## Fe2CoGa(110) (space group F-43m)
RPBE results
RPBE ΔE_ads(*C): 1.375 eV
RPBE adsorption energy of CH3: 0.56 eV
DFT-RPBE adsorption energy of atomic carbon minus that of CH3: 0.82 eV

## KAgSn3 (space group I4mm)
RPBE results
remark: relaxed again to a volume 9% larger than its try's
RPBE ΔE_ads(*C): 4.13 eV

## Ca9Ge5(0001) (space group P6_3/m)
RPBE results
RPBE ΔE_ads(*C): 3.00 eV

## Mg2ZnTe3(010) (space group Cc)
RPBE results
RPBE ΔE_ads(*C): 5.32 eV

## Ba2Nb5O9(001) (space group P4/mmm)
RPBE results
RPBE ΔE_ads(*C): 5.18 eV

## MnPd7(111) (space group Fm-3m)
RPBE results
RPBE ΔE_ads(*C): 2.36 eV

## Dy2Co2Ga(001) (space group Immm)
RPBE results
remark: relaxed again to a b axis 9% longer than its try's
RPBE ΔE_ads(*C): 1.47 eV

## Ba8Ta7O24 (space group P3m1), (0001) surface
RPBE results
RPBE ΔE_ads(*C): 6.41 eV

## Pt5P2(010) (space group C2/c), slab: large
RPBE results
RPBE ΔE_ads(*C): 2.87 eV
RPBE ΔE_ads(*O): 0.06 eV
DFT-RPBE ΔΔE_ads(C − O): 2.811 eV

## VB3(111) (space group C2/m), slab: large
RPBE results
RPBE ΔE_ads(*C): 2.28 eV
RPBE ΔE_ads(*O): -0.97 eV
DFT-RPBE ΔΔE_ads(C − O): 3.25 eV

## CoNi(0001) (space group R-3m), slab: large
RPBE results
RPBE ΔE_ads(*C): 2.15 eV
RPBE ΔE_ads(*O): 0.02 eV
DFT-RPBE ΔΔE_ads(C − O): 2.126 eV

## Ca3AlAs3 (space group Pnma), (100) surface
RPBE results
RPBE ΔE_ads(*C): 3.89 eV